optB88-vdW predicts that WPd3Rh5 in Imm2 (remark: doubtful: it includes the strain energy of another functional's geometry) has a formation energy of -0.07 eV per atom. SCAN gives Zn3Cd3SSe5 in P3m1 (remark: doubtful: it includes the strain energy of another functional's geometry) a formation energy of -0.72 eV per atom.